Simulation summary

[r2SCAN on HSE06 geometries] hafnon (HfSiO4), Cu_{Hf} defect, charge -1, spin 1, about C2v symmetry, nucleus: O with 1 Si at 1.62 Å, 1 Cu at 2.18 Å and 1 Hf at 2.19 Å, 2.18 Å from the atom with the most spin, mean of 2 alike: electric quadrupole interaction constant eQV_zz/h of O-17 = 3.63 MHz, atomic spin population (Voronoi partitioning) = 0.072 electrons
[PBEsol on HSE06 geometries] HfZrO4 in Pc, Mn_{Hf} defect, polar orthorhombic phase, Hf and Zr in alternate (001) planes, charge -2, spin 5/2, about C1 symmetry, nucleus: O with 2 Zr at 1.97 to 2.07 Å and 1 Mn at 2.21 Å, 2.21 Å from the atom with the most spin, mean of 2 alike (remark: the sign means little, as η is near 1): electric quadrupole interaction constant eQV_zz/h of O-17 = 1.04 MHz
[r2SCAN on HSE06 geometries] monoclinic ZrO2 in P21/c, N on O's site next to Nb on Zr's site, charge -1, spin 1/2, on the O site with 4 Zr at a mean 2.21 Å, about C1 symmetry, nucleus: O with 1 Nb at 2.03 Å and 2 Zr at 2.08 to 2.14 Å, 2.03 Å from the atom with the most spin: electric quadrupole interaction constant eQV_zz/h of O-17 = -1.39 MHz, atomic spin population (Voronoi partitioning) = 0.028 electrons
[PBEsol on HSE06 geometries] ZrSiO4 in I41/amd, N on O's site next to Y on Zr's site, charge 0, spin 1, about Cs symmetry, nucleus: O with 1 Si at 1.60 Å and 2 Zr at 2.14 to 2.28 Å, 2.7 Å from the atom with the most spin, mean of 2 alike (remark: the sign means little, as η is near 1): electric quadrupole interaction constant eQV_zz/h of O-17 = -2.02 MHz
[r2SCAN on HSE06 geometries] A-La2O3, nearest-neighbor N_{O}–N_{O} pair, charge +1, spin 1/2, on the O site with 6 La at a mean 2.73 Å and the O site with 4 La at a mean 2.39 Å, about Cs symmetry, nucleus: O with 4 La at 2.36 to 2.46 Å, 4.8 Å from the atom with the most spin (remark: this charge is never the stable one): electric quadrupole interaction constant eQV_zz/h of O-17 = -0.45 MHz, atomic spin population (Voronoi partitioning) = 0.005 electrons
[DD-PBE0 on HSE06 geometries] baddeleyite-type HfO2, nearest-neighbor S_{O}–S_{O} pair, charge +1, spin 1/2, on the O site with 3 Hf at a mean 2.08 Å and the O site with 3 Hf at a mean 2.08 Å, about C1 symmetry, nucleus: O with 4 Hf at 2.14 to 2.26 Å, 2.97 Å from the atom with the most spin (remark: this charge is never the stable one; the sign means little, as η is near 1): electric quadrupole interaction constant eQV_zz/h of O-17 = -0.64 MHz
[r2SCAN on HSE06 geometries] MgO in Fm-3m, Li on Mg's site next to N on O's site, charge -1, spin 1/2, about C4v symmetry, nucleus: O with 5 Mg at 2.04 to 2.08 Å and 1 Li at 2.17 Å, 3.03 Å from the atom with the most spin, mean of 4 alike: electric quadrupole interaction constant eQV_zz/h of O-17 = 0.44 MHz, atomic spin population (Voronoi partitioning) = 0.017 electrons
[r2SCAN on HSE06 geometries] quartz (SiO2) in P3_221, Be_{Si} defect, charge -1, spin 1/2, about C1 symmetry, nucleus: O with 2 Si at 1.61 to 1.62 Å, 2.66 Å from the atom with the most spin: electric quadrupole interaction constant eQV_zz/h of O-17 = -5.29 MHz, atomic spin population (Voronoi partitioning) = 0.013 electrons